Ti3Co2Au3 (P-62m), at 2 GPa | SCAN | theoretical Eg: 0.0 eV